| Formula | Space group | Case | Theory | Remark | Result |
|---|---|---|---|---|---|
| wurtzite AlN | - | complex formed by a vacant nitrogen site and zinc incorporated on the aluminum sublattice, net spin 0 μB at charge 0 and 1 μB at charge -1 | r²SCAN | such energies were too low in their lab check | vertical photoionization energy for electron emission from charge state -1 1.54 eV; Eem^vert (h⁺ capture, initial q = -1) 3.36 eV |
| the gas-phase silylation MoH2Cp2 + SiHCl3 → MoH(SiCl3)Cp2 + H2 | - | - | transition-state theory with Eckart tunneling on r2SCAN-D4//ωB97X-D3(BJ) | not checked against measurements; part of the path wasn't followed, so the barrier may be higher | log₁₀ of the second-order rate constant (cm³ molecule⁻¹ s⁻¹) in the infinite-pressure limit at 100 °C -34.9; log₁₀ of the second-order rate constant (cm³ molecule⁻¹ s⁻¹) in the infinite-pressure limit at 200 °C -30.5; log₁₀ of the second-order rate constant (cm³ molecule⁻¹ s⁻¹) in the infinite-pressure limit at 300 °C -27.5; log₁₀ of the second-order rate constant (cm³ molecule⁻¹ s⁻¹) in the infinite-pressure limit at 400 °C -25.4 |
| H2* → 2 H* on NH-precovered Ru(0001) (9.8 NH/nm²) | - | 1.02 nm² cell | rev-vdW-DF2 | the layer rearranges into a higher form than its reference, and a lower one may exist; getting through the layer probably has a higher barrier | length of the breaking H-H bond at the TS 1.06 Å; ν_imag of the transition state (magnitude, slab frozen) 591 cm⁻¹; Bader charge on the adsorbate in the transition state (net) -0.15 e; ZPE correction to the forward barrier -0.02 eV |
| Ga1 Sb1 | F-43m, #216 | in uniaxial strain normal to (100), lateral lattice held | r²SCAN | - | tensile stress (true) at 36% extension 13.7 GPa; tensile stress (true) at 39% extension 13.5 GPa; tensile stress (true) at 42% extension 13.1 GPa |
| F at the Σ11 (113)[1-10] symmetric tilt grain boundary in fcc Au | - | most stable site, one solute atom per 0.71 nm² | r²SCAN | - | minimum F-Au distance from the solute 2.30 Å; Bader charge on the F solute atom -0.69 e; V_Voronoi of the F solute 18.0 Å3 |
| HfO2 + 6.25 at.% La (cation basis), orthorhombic Pbca, antipolar, with 1.56% of O sites empty to balance the dopant charge | - | clamped to the polar phase's (001) plane at 0% biaxial strain, in its own lowest orientation, one quasi-random Hf30La2O63 cell | LDA | not checked against measurements | calculated Eg (counting any defect levels) 3.57 eV |
| OH-terminated α-cristobalite SiO2(101) with 4.9 single Si-OH groups per nm² | - | band of the Si-O stretch of OH bonded to Si (mixed with the bend of OH bonded to Si; motion of the slab's own bonds; the lower in wavenumber of 2 such; 2 modes per cell) at the reacting site after the step Hf-O-H* + HfCl4 → Hf-O-HfCl3* + HCl (earlier: HfCl4 binds at O-H and loses Cl as HCl, then H2O replaces the grafted group's Cl with OH, releasing HCl (three times)), 1.6 nm² cell | GGA-PBEsol | such values missed their lab check in r2SCAN+rVV10; the product may have lower forms | intensity-weighted harmonic frequency ΣI_iω_i/ΣI_i 887 cm⁻¹ |
| O6 Pb2 Ti1 Zr1 | R3m, #160 | iron incorporated on the lead sublattice, on the 3a site with 9 O neighbours at a mean 2.77 Å | DD-RSH-CAM | a lower state may be missing; the carriers may be the host's own; a charge may not be stable; a further charge may be stable; this method missed its lab check | lowest stable charge state -2 e |
| amorphous 2:3:1 indium-gallium-zinc oxide | - | O atom (bonded to 2 In and 1 Ga; 3.48 Å from the defect) at an O vacancy (charge 0; the missing O was bonded to 2 In and 1 Ga; nearest metals Ga at 1.5 Å, In at 1.7 Å, In at 2.5 Å, Ga at 2.8 Å and Zn at 3.1 Å) | r²SCAN | not checked against measurements; a learned potential made the glass; with the core hole its sign may differ | initial-state chemical shift of the O 1s binding energy from its mean in the defect-free film -0.62 eV; defect-induced initial-state shift in the O 1s binding energy of the same atom -0.37 eV |
| C2H4 on Ir(100) | - | - | detailed balance with unit sticking on rev-vdW-DF2 | this method missed its lab check on binding energies | log10 of the desorption rate constant in s⁻¹ at 200 °C -0.7; log10 of the desorption rate constant in s⁻¹ at 300 °C 2.3; log10 of the desorption rate constant in s⁻¹ at 400 °C 4.4 |
| additional Ag atom in F-doped silica glass (SiOF) with 7% F | - | charge 0, mean over cells | PBEsol on r2SCAN geometries | not checked against measurements; the glass is a bond-switching model | Em (10 Å, from lowest-energy site) 0.61 eV |
| hydroxylated α-Al2O3(0001) slab bearing 15.3 bridging OH per square nanometer of surface | - | band of the O-H stretch of hydrogen-bonded OH bonded to two Al (the higher in wavenumber of 2 such; one mode per cell) at the reacting site after the step O-SiMe3* + AlMe3 → O-AlMe2* + SiMe4 (earlier: SiMe3(NMe2) binds at O-H and loses NMe2 as HNMe2), 1.4 nm² cell | r2SCAN+rVV10 | such values missed their lab check in r2SCAN+rVV10; the product may have lower forms | harm. freq. 3835 cm⁻¹; harmonic frequency with H replaced by D 2791 cm⁻¹ |
| H interstitial near where HfO2 meets the (110) face of GaAs | - | 0.2 Å into the GaAs from interface 2, the lower (110) face of GaAs against HfO2, bonded to 1 O at charge +1, bonded to 2 Hf at charge -1 | r²SCAN | one site in one model; one charge is only metastable; the same calculation in HSE06 missed its lab check | +1/0 trap level above the GaAs valence band edge 1.11 eV |
| the gas-phase protolysis Ir(acac)(cod) + HCOOH → Ir(HCOO)(cod) + Hacac | - | Hacac: acetylacetone (enol), acac: acetylacetonate, cod: 1,5-cyclooctadiene | ωB97M-V//ωB97X-D3(BJ) | - | Eckart tunnelling factor κ at 100 °C for the highest TS 1; Eckart tunnelling factor κ at 200 °C for the highest TS 1; Eckart tunnelling factor κ at 300 °C for the highest TS 1; Eckart tunnelling factor κ at 400 °C for the highest TS 1 |
| dissociation of adsorbed H2O into adsorbed OH and H on N(CH3)2-precovered Mo(321) (3.6 N(CH3)2 per nm²) | - | 1.11 nm² cell | optB88-vdW//rev-vdW-DF2 | the same calculation in rev-vdW-DF2 missed its lab check on clean surfaces' barriers; any barrier to entering the layer is left out | saddle-point energy with respect to the gaseous reactant -0.21 eV |
| gaseous Mo(CO)5(py) | - | name: pentacarbonyl(pyridine)molybdenum | G0W0@ωB97X-D3(BJ)//ωB97X-D3(BJ) | not checked against measurements | binding energy of occupied level 25 counted down from the HOMO, degenerate levels counted once 26.1 eV; binding energy of occupied level 26 counted down from the HOMO, degenerate levels counted once 30.0 eV; binding energy of occupied level 27 counted down from the HOMO, degenerate levels counted once 33.2 eV; binding energy of occupied level 28 counted down from the HOMO, degenerate levels counted once 34.1 eV |
| ligand redistribution HfF4(g) + SiCl(CH3)3(g) → HfClF3(g) + SiF(CH3)3(g) | - | - | CCSD(T)//ωB97X-D3(BJ) | not checked against measurements | 298 K reaction enthalpy -20.5 kJ mol⁻¹ |
| aqueous cleavage of the Si-O bond of Si(OH)2-O in the ring Si(OH)2O(SiH2O)3 (a cluster model of SiO2) by HF2⁻ with NH4⁺ | - | 3 further explicit waters, etchant at 1 mol/L, its parts already together, associative path | B3LYP-D4/C-PCM | this method missed its lab check | increase in Gibbs energy at 25 °C across the pair of points setting the barrier in ωB97M-V 54.3 kJ mol⁻¹ |
| beta-Si3N4 | - | complex formed by hafnium incorporated on the silicon sublattice and germanium incorporated on the silicon sublattice, net spin 1 μB at charge -1 and 0 μB at charge -2, in a metastable form at charge -2 | HISS + one-dimensional multiphonon theory with HSE06 coupling | one charge is never the lowest (negative U); such values missed their lab check badly, and real capture can be far faster | electron trapping cross-section at 300 K, direct multiphonon mechanism, trap charge -1 before capture 1.9e-17 cm² |
| cubic Y2O3 | Ia-3 | Al on Y's site next to interstitial O, charge +1, spin 1/2, on the Y site with 6 O at a mean 2.28 Å, about C1 symmetry, nucleus: O with 3 Y at 2.25 to 2.34 Å and 1 O at 2.52 Å, with the most spin | DD-PBE0 on HSE06 geometries | this charge is never the stable one | ¹⁷O Fermi contact term -44.1 MHz; anisotropic part b of the ¹⁷O hyperfine interaction (A∥ = a_iso + 2b) -120 MHz; ¹⁷O nuclear quadrupole coupling e²Qq/h -14.1 MHz; atomic spin population (Voronoi partitioning) 0.805 electrons |
| reactant-side complex (gas-phase protolysis, Ta(CH3)3Cl2 + N2H4 → Ta(NH2NH)(CH3)3Cl + HCl) | - | singlet | ωB97M-V//ωB97X-D3(BJ) | not checked against measurements | enthalpy at 298 K with respect to the infinitely separated reactants -65.1 kJ mol⁻¹ |
| zircon-type HfSiO4 | - | complex formed by a vacant oxygen site and lanthanum incorporated on the hafnium sublattice, charge -2, spin 1/2, about Cs symmetry, nucleus: O with 1 Si at 1.60 Å, 1 Hf at 2.06 Å and 1 La at 2.62 Å, 4.63 Å from the atom with the most spin | DD-PBE0 on HSE06 geometries | - | ¹⁷O Fermi contact term -7.41 MHz; anisotropic part b of the ¹⁷O hyperfine interaction (A∥ = a_iso + 2b) -0.80 MHz; ¹⁷O nuclear quadrupole coupling e²Qq/h -3.59 MHz; atomic spin population (Voronoi partitioning) 0.007 electrons |
| zinc-blende GaP | F-43m | Zn on Ga's site next to a vacancy of P, in its lowest form at each charge | DD-r2SCAN | not checked against measurements | lowest of the three principal elastic dipole components, charge +2, Fermi level pinned to the VBM (positive = lattice dilation) 7.6 eV; intermediate principal component of the defect elastic dipole in charge state +2, Fermi energy at the valence-band maximum, positive for a defect that expands the host 10.6 eV; highest elastic dipole principal value for the defect with charge +2, Fermi level at the top of the valence band (expansion positive) 10.6 eV |
| amorphous GeSe2 | - | one Kr atom, at one cell's bottleneck, centred 2.32 Å from the nearest atom of the undisturbed glass, closest contact Kr to Se 3.37 Å, at the transition state | r2SCAN+rVV10 | a learned potential made the glass | guest harm. vib. freq. (highest, glass fixed) 110 cm⁻¹; 2nd highest harmonic frequency of the guest (host atoms fixed) 70 cm⁻¹ |
| pristine (111) facet of Ni | - | ordered monolayer of the carboxylic acid C3H6O2 (R-COOH → RCOO* + ½ H2, R = ethyl), 5.5 molecules per nm², 2 per cell | rev-vdW-DF2 | this kind of calculation missed its lab check; such changes were mostly too negative | ΔΦ -1.50 eV |
| hexagonal GeO2 | - | complex formed by nitrogen incorporated on the oxygen sublattice and aluminum incorporated on the germanium sublattice, charge 0, spin 1, about C1 symmetry, nucleus: O with 1 Al at 1.71 Å and 1 Ge at 1.71 Å, 2.82 Å from the atom with the most spin | r2SCAN on HSE06 geometries | in a test radical the isotropic part was over 25% off the all-electron value | ¹⁷O Fermi contact term -4.27 MHz; anisotropic part b of the ¹⁷O hyperfine interaction (A∥ = a_iso + 2b) -2.94 MHz |
| a single Ru adatom on Ta(110) with Ge in a quarter of its top layer | - | - | RPBE | the same calculation in r2SCAN+rVV10 missed its lab check on metal adatoms; the clean slab's structure differs between functionals; the added element's arrangement is assumed | Ead, free-atom reference (negative for exothermic adsorption) -6.190 eV |
| SiO2-covered Si(001) | - | regular Si-Si bond with added H (charge +1; 0.1 Å into the Si from the interface; nearest its centre are Si at 1.7 Å, Si at 2.0 Å and O at 2.1 Å) in a stack | PBEsol on HSE06 geometries | atoms' shifts narrowly missed their lab check; one small model of the interface; the passivant doesn't stay bonded at the defect; the named bond stays whole, and another breaks | Si 2p ΔBE due to the defect (initial state, single atom, r = 3.6 Å from the defect centre) 0.38 eV; Si 2p ΔBE due to the defect (initial state, single atom, r = 3.8 Å from the defect centre) 0.96 eV; Si 2p ΔBE due to the defect (initial state, single atom, r = 3.9 Å from the defect centre) 0.30 eV; Si 2p ΔBE due to the defect (initial state, single atom, r = 4.6 Å from the defect centre) 0.28 eV; Si 2p ΔBE due to the defect (initial state, single atom, r = 4.8 Å from the defect centre) 0.25 eV; Si 2p ΔBE due to the defect (initial state, single atom, r = 5.0 Å from the defect centre) 0.49 eV |
| wet-etch step in which H3PO4 in water breaks the Y-O bond of the Y2O3 cluster model Y(OH)F(H2O)-OY(OH)2(H2O) | - | 3 further explicit waters, etchant at 1 mol/L, a path on which the metal first binds the new group | ωB97M-V/SMD//B3LYP-D4 | this method missed its lab check; the vibrations don't confirm a saddle; the metal has fewer neighbors than in many solids, so may react far more easily than its film; the metal may hold too few waters; ωB97M-V's barriers on metals are below measured ones; forms with a further bridge, which can be much lower, were left out | in vacuo electronic energy contribution to the free energy of activation at 25 °C 155.9 kJ mol⁻¹; implicit-solvent correction to the activation free energy at 25 °C -129.2 kJ mol⁻¹; zero-point vibrational energy (ZPVE) contribution to the Gibbs energy of activation at 25 °C 7.9 kJ mol⁻¹; thermal enthalpy part of the Gibbs energy barrier at 25 °C -5.1 kJ mol⁻¹; entropic component of the activation free energy (−TΔS, 25 °C) 11.2 kJ mol⁻¹ |
| In1 P1 | F-43m, #216 | interstitial F at the P core of the 30° Shockley partial, Burgers vector 1/6⟨112⟩, line along ⟨110⟩, glide plane (111), core structure: glide set, with its core atoms paired along the line, one defect per 16.7 Å of line | r²SCAN | this method missed its lab check in Si; includes the potential of a charged line, which depends on the cell | Eb to the dislocation (q = -1, Eb > 0 attractive) 0.77 eV |
| CF3 on Si(111) terminated by one H atom per surface Si atom | - | coverage 0.87 per nm², intact | rev-vdW-DF2//r2SCAN+rVV10 | not checked against measurements; at best metastable, as a reacted form is lower in r2SCAN+rVV10; a bond of the surface opens | binding energy to the surface (negative if bound) -0.44 eV |
| Ni(CH3N(CH3)CH2C(CH3)O)(dmap) adsorbed on Al-terminated Ni2Al3(10-11) | - | dmap: 1-dimethylamino-2-propoxide | rev-vdW-DF2 | a bond is so stretched that an adsorbate may be little more than its pieces | max. C-N bond length (adsorbate) 1.50 Å; Ni-N bond length of the adsorbed species 2.12 Å |